Computed values

r2SCAN meta-GGA run on ordered Mg0.5Cd0.25Zn0.25Te (R3m, No. 160), (11-20)-oriented surface, slab thickness = 9.0 Å finished: electron affinity = 3.29 eV